Simulation summary

According to r²SCAN, a F–H defect pair (F_{O}–H_{i}) in m-hafnium oxide (on the O site with 3 Hf neighbours at a mean 2.08 Å, net spin 0 μB at charge 0 and 1 μB at charge -1) (remark: one charge is never the lowest (negative U); one charge would lose its carrier to a band; such values missed their lab check) has a relaxation energy (charge 0, from the geometry of charge -1) of 0.84 eV, a Huang Rhys factor (charge 0, from the geometry of charge -1) of 20, an effective phonon energy (charge 0, along the 0/-1 configuration coordinate) of 33 meV and an effective phonon energy (charge -1, along the 0/-1 configuration coordinate) of 23 meV. According to HISS, N on O's site in α-quartz SiO2 [P3221] (net spin 2 μB at charge +1 and 1 μB at charge 0) (remark: such values missed their lab check) has a relaxation energy (charge +1, from the geometry of charge 0) of 1.57 eV, a Huang Rhys factor (charge +1, from the geometry of charge 0) of 30, an effective phonon energy (charge +1, along the +1/0 configuration coordinate) of 44 meV, a relaxation energy (charge 0, from the geometry of charge +1) of 1.73 eV, a Huang Rhys factor (charge 0, from the geometry of charge +1) of 31 and an effective phonon energy (charge 0, along the +1/0 configuration coordinate) of 49 meV. According to DD-r2SCAN, a H–O defect pair (H_{i}–O_{i}) in β-silicon nitride [P6_3/m] (net spin 1 μB at charge 0 and 0 μB at charge -1, in a metastable form at charge -1) (remark: one charge is never the lowest (negative U); such values missed their lab check) has a relaxation energy (charge 0, from the geometry of charge -1) of 1.33 eV, a Huang Rhys factor (charge 0, from the geometry of charge -1) of 26, an effective phonon energy (charge 0, along the 0/-1 configuration coordinate) of 46 meV, a relaxation energy (charge -1, from the geometry of charge 0) of 1.63 eV, a Huang Rhys factor (charge -1, from the geometry of charge 0) of 25 and an effective phonon energy (charge -1, along the 0/-1 configuration coordinate) of 62 meV. At the HSE06 level, As on Si's site next to a vacancy of Si in diamond cubic Si [Fd-3m] (net spin 1 μB at charge 0 and 0 μB at charge -1) (remark: the spin is unsure; such values missed their lab check) shows a relaxation energy (charge 0, from the geometry of charge -1) of 0.30 eV, a Huang Rhys factor (charge 0, from the geometry of charge -1) of 18, an effective phonon energy (charge 0, along the 0/-1 configuration coordinate) of 16 meV, a relaxation energy (charge -1, from the geometry of charge 0) of 0.27 eV, a Huang Rhys factor (charge -1, from the geometry of charge 0) of 17 and an effective phonon energy (charge -1, along the 0/-1 configuration coordinate) of 16 meV. According to r²SCAN, a Sr-for-Ga substitution in GaN (gallium nitride) (net spin 2 μB at charge +1 and 1 μB at charge 0) (remark: one charge would lose its carrier to a band; from an extrapolated curve; such values missed their lab check) has a relaxation energy (charge +1, from the geometry of charge 0) of 0.25 eV and a Huang Rhys factor (charge +1, from the geometry of charge 0) of 9.0. At the HISS level, a Ni-for-Si substitution in 3C-silicon carbide (net spin 2 μB at charge 0 and 3 μB at charge -1) (remark: such values missed their lab check) shows a relaxation energy (charge 0, from the geometry of charge -1) of 0.28 eV, a Huang Rhys factor (charge 0, from the geometry of charge -1) of 4.0, an effective phonon energy (charge 0, along the 0/-1 configuration coordinate) of 61 meV, a relaxation energy (charge -1, from the geometry of charge 0) of 0.29 eV, a Huang Rhys factor (charge -1, from the geometry of charge 0) of 4.0 and an effective phonon energy (charge -1, along the 0/-1 configuration coordinate) of 63 meV.